Computed values

CsCmW2O8 (space group C2/c) was studied in r²SCAN, where its Cm-site μ_spin magnitude (incl. SO coupling) equals 6.27 μ_B.
ZrAu5Zn4 (space group P4/mmm, no. 123) was studied in r²SCAN, where its absolute local spin moment on Zr including SOC equals 0.40 μ_B.
NaAgMnI4 (space group I-4, no. 82) was studied in r2SCAN+U+rVV10, where its absolute local spin moment on Mn including SOC equals 4.52 μ_B and its total spin magnetization with SOC equals 5.00 μB per formula unit.
BaAgPuO5 (space group C2/c, no. 15) was studied in r²SCAN, where its absolute local spin moment on Pu including SOC equals 1.00 μ_B.
Pu2Au3Al4Si2 (space group Cmmm, no. 65) was studied in r²SCAN, where its absolute local spin moment on Pu including SOC equals 4.76 μ_B.
Within r2SCAN+U, KPu2Br6 (space group P-31m, no. 162) is found to have an absolute local spin moment on Pu including SOC of 5.05 μ_B and a total spin magnetization with SOC of 10.72 μB per formula unit.
KNpTaO6 (space group Imma, no. 74) was studied in r2SCAN+U, where its absolute local spin moment on Np including SOC equals 0.97 μ_B.
Cs2KNpF6 (space group R-3m, no. 166) was studied in r²SCAN, where its absolute local spin moment on Np including SOC equals 3.27 μ_B and its total spin magnetization with SOC equals 3.87 μB per formula unit.
CeNpN2Te (space group I4mm, no. 107) was studied in r²SCAN, where its absolute local spin moment on Np including SOC equals 2.27 μ_B.
Within r²SCAN, orthorhombic URe2 is found to have an absolute local spin moment on U including SOC of 1.37 μ_B and a total spin magnetization with SOC of 1.42 μB per formula unit.
Within r²SCAN, HfZr2Co2 (space group P4/mbm, no. 127) is found to have an absolute local spin moment on Co including SOC of 1.15 μ_B.
ScHf5Co6 (space group Immm, no. 71) was studied in r²SCAN, where its absolute local spin moment on Sc including SOC equals 0.23 μ_B, its absolute local spin moment on Hf including SOC equals 0.21 μ_B, its absolute local spin moment on Co including SOC equals 1.37 μ_B and its total spin magnetization with SOC equals 5.03 μB per formula unit.
LaPtO3 (space group P21/m, no. 11) was studied in r²SCAN, where its absolute local spin moment on Pt including SOC equals 0.32 μ_B, its absolute local spin moment on O including SOC equals 0.13 μ_B and its total spin magnetization with SOC equals 0.82 μB per formula unit.
Rb2UCl5 (space group Pnma, no. 62) was studied in r2SCAN+U, where its absolute local spin moment on U including SOC equals 2.62 μ_B and its total spin magnetization with SOC equals 2.90 μB per formula unit.
Within r2SCAN+rVV10, K2U3SnS8 (space group R3m, no. 160) is found to have an absolute local spin moment on U including SOC of 1.76 μ_B and a total spin magnetization with SOC of 5.66 μB per formula unit.
Within r2SCAN+rVV10, roubaultite (Cu2U3O8(CO3)2(OH)2·4H2O) is found to have an absolute local spin moment on Cu including SOC of 0.72 μ_B and a total spin magnetization with SOC of 1.99 μB per formula unit.